Computed values

formula; space group; functional; remark; mixing energy relative to Sc₂RuPd and Sc₂FePd in the P4/mmm structure [meV atom⁻¹]
Sc₈FeRu₃Pd₄; I4/mmm, no. 139; WC; doubtful: it includes the strain energy of another functional's geometry; 2.286